Computed values

[r2SCAN+rVV10 with HSE06 band edges] P63/mmc WB2(0001) on F-43m ZnS(110) (remark: this method failed a lab check: a barrier's change between two metals on one substrate): electron injection barrier = 0.758 eV, hole injection barrier = 2.65 eV
[r2SCAN+rVV10 with HSE06 band edges] monolayer MoSSe (S side down) on Tl(10-10) (remark: this method failed a lab check: a barrier's change between two contacts, against spectra): electron injection barrier = 0.187 eV, hole injection barrier = 1.76 eV
[r2SCAN+rVV10 with HSE06 band edges] zirconium silicon selenide/1L-MoTe2 junction (remark: this method failed a lab check: a barrier's change between two contacts, against spectra): electron injection barrier = 1.14 eV, hole injection barrier = 0.231 eV
[r2SCAN+rVV10 with HSE06 band edges] palladium ditelluride/1L-HfS2 junction (remark: this method failed a lab check: a barrier's change between two contacts, against spectra): electron injection barrier = 0.289 eV, hole injection barrier = 1.76 eV
[r2SCAN+rVV10 with HSE06 band edges] ruthenium dioxide (101) on top of MgB9N(10-11) (remark: this method failed a lab check: a barrier's change between two metals on one substrate): electron injection barrier = 1.66 eV, hole injection barrier = 0.694 eV
[r2SCAN+rVV10 with HSE06 band edges] calcium fluoride (110) (fluorite structure) with a platinum(001) overlayer: electron injection barrier = 5.36 eV
[r2SCAN+rVV10 with HSE06 band edges] silver(100)/1L-WS2 junction (remark: this method failed a lab check: a barrier's change between two contacts, against spectra): electron injection barrier = 0.508 eV, hole injection barrier = 1.56 eV
[r2SCAN+rVV10 with HSE06 band edges] scandium digermanide (010) on top of cubic zinc sulfide (100) (remark: this method failed a lab check: a barrier's change between two metals on one substrate): electron injection barrier = 0.947 eV, hole injection barrier = 2.46 eV
[r2SCAN with HSE06 band edges] titanium nitride/In2AsP(001) Schottky junction (remark: this method failed a lab check: a barrier's change between two contacts on one III–V crystal; this method failed a lab check: a barrier's change between two nitrides or other such compounds on Si or Ge): electron injection barrier = -0.0900 eV, hole injection barrier = 0.841 eV
[r2SCAN+rVV10 with HSE06 band edges] zirconium digermanide (010) on top of potassium fluoride (100) (remark: this method failed a lab check: a barrier's change between two metals on one substrate): electron injection barrier = 0.947 eV, hole injection barrier = 7.45 eV
[r2SCAN+rVV10 with HSE06 band edges] silver(110) on top of yttrium niobate (010) (remark: this method failed a lab check: a barrier's change between two metals on one substrate): electron injection barrier = 0.644 eV, hole injection barrier = 4.54 eV
[r2SCAN+rVV10 with HSE06 band edges] V8N(100) on top of iridium triarsenide (100) (remark: this method failed a lab check: a barrier's change between two metals on one substrate): electron injection barrier = 0.706 eV, hole injection barrier = 0.0221 eV
[r2SCAN+rVV10 with HSE06 band edges] tantalum disilicide (0001) on top of aluminum nitride (11-20), lattice match 2 (remark: this method failed a lab check: a barrier's change between two metals on one substrate): electron injection barrier = 2.47 eV, hole injection barrier = 3.18 eV
[r2SCAN+rVV10 with HSE06 band edges] molybdenum monoboride (001) on top of magnesium oxide (100) (remark: this method failed a lab check: a barrier's change between two metals on one substrate): electron injection barrier = 3.69 eV, hole injection barrier = 3.00 eV
[r2SCAN+rVV10 with HSE06 band edges] zinc tungstate (010) (wolframite structure) with an iron(110) overlayer: electron injection barrier = 0.409 eV
[r2SCAN with HSE06 band edges] zirconium/indium phosphide (100) Schottky junction (remark: this method failed a lab check: a barrier's change between two contacts on one III–V crystal; this method failed a lab check: a barrier's change between two nitrides or other such compounds on Si or Ge): electron injection barrier = 0.317 eV, hole injection barrier = 1.02 eV
[r2SCAN+rVV10 with HSE06 band edges] gold(110) on top of lanthanum rhodate (001) (remark: this method failed a lab check: a barrier's change between two metals on one substrate): electron injection barrier = 1.16 eV, hole injection barrier = 0.989 eV
[r2SCAN with HSE06 band edges] palladium monosilicide/indium phosphide (110) Schottky junction (remark: this method failed a lab check: a barrier's change between two contacts on one III–V crystal; this method failed a lab check: a barrier's change between two nitrides or other such compounds on Si or Ge): electron injection barrier = 0.361 eV, hole injection barrier = 0.975 eV
[r2SCAN+rVV10 with HSE06 band edges] NbRh3(110) on top of gallium antimonide (110), lattice match 2 (remark: this method failed a lab check: a barrier's change between two metals on one substrate): electron injection barrier = 0.413 eV, hole injection barrier = 0.201 eV
[r2SCAN+rVV10 with HSE06 band edges] hexagonal carbon(0001) on top of hexagonal gallium nitride (10-10), lattice match 3 (remark: this method failed a lab check: a barrier's change between two metals on one substrate): electron injection barrier = 1.41 eV, hole injection barrier = 1.79 eV [observed: C on GaN: Schottky barrier for electrons 1.24 eV (graphene contact), Schottky barrier for holes 1.68 eV (film, 6.9e+17 carriers per cm³, p-type; CVD monolayer graphene contact annealed at 550 C; thermionic field emission fit, contact resistance vs temperature)]
[r2SCAN+rVV10 with HSE06 band edges] silver(111) on top of lithium cobalt oxide (0001) (remark: this method failed a lab check: a barrier's change between two metals on one substrate): electron injection barrier = 2.49 eV, hole injection barrier = 1.76 eV
[r2SCAN with hybrid band edges] amorphous Er0.6Sr0.4O1.3 on GaN (remark: a learned potential made the glass; this method failed a lab check: barrier for electrons; 4f levels left out): conduction band offset (Er0.6Sr0.4O1.3 minus GaN) = 1.44 eV
[r2SCAN+rVV10 with HSE06 band edges] aluminum(110) on top of indium phosphate (112) (remark: this method failed a lab check: a barrier's change between two metals on one substrate): electron injection barrier = 0.394 eV, hole injection barrier = 4.13 eV
[r2SCAN+rVV10 with HSE06 band edges] aluminum(110) on top of yttrium fluorosulfide (10-10) (remark: this method failed a lab check: a barrier's change between two metals on one substrate): electron injection barrier = 0.384 eV, hole injection barrier = 3.15 eV
[r2SCAN+rVV10 with HSE06 band edges] Fm-3m Co2FeSi(100) on I4/mmm SnF4(001) (remark: this method failed a lab check: a barrier's change between two metals on one substrate): electron injection barrier = 0.0183 eV, hole injection barrier = 5.52 eV
[r2SCAN+rVV10 with HSE06 band edges] Ti(0001) on MgO(110) (rock salt structure): electron injection barrier = 2.25 eV
[r2SCAN+rVV10 with HSE06 band edges] Sr-ended strontium zirconate (101) (orthorhombic perovskite structure) with a tantalum(110) overlayer: electron injection barrier = 0.634 eV
[r2SCAN+rVV10 with HSE06 band edges] HfRu(110) on top of boron carbide (010) (remark: this method failed a lab check: a barrier's change between two metals on one substrate): electron injection barrier = 2.44 eV, hole injection barrier = 1.34 eV
[r2SCAN+rVV10 with HSE06 band edges] Fm-3m Cu(100) on I-42m Cu2HgGeS4(001) (remark: this method failed a lab check: a barrier's change between two metals on one substrate): electron injection barrier = -0.0856 eV, hole injection barrier = 1.17 eV
[r2SCAN+rVV10 with HSE06 band edges] LaZn(110) on top of aluminum antimonide (110) (remark: this method failed a lab check: a barrier's change between two metals on one substrate): electron injection barrier = 0.750 eV, hole injection barrier = 0.805 eV
[r2SCAN+rVV10 with HSE06 band edges] gold(111) on top of perovskite calcium stannate (001), lattice match 2 (remark: this method failed a lab check: a barrier's change between two metals on one substrate): electron injection barrier = 1.37 eV, hole injection barrier = 2.84 eV
[r2SCAN+rVV10 with HSE06 band edges] zirconium silicate (100) (zircon structure) with a platinum(001) overlayer: electron injection barrier = 2.87 eV